K2PdH6 (No. 225)
functional: LDA
ΔE_f: -0.4 eV/atom